First-principles data

At the r2SCAN level, Ta2WGe2 (space group P4/mbm) (-3% biaxial strain in the (001) plane) shows a mean atomic volume of 15.6 Å³ per atom.

According to r2SCAN, IrPtSi2 (space group Pmc21) has an elastic Debye temperature θ_D of 393.3 K.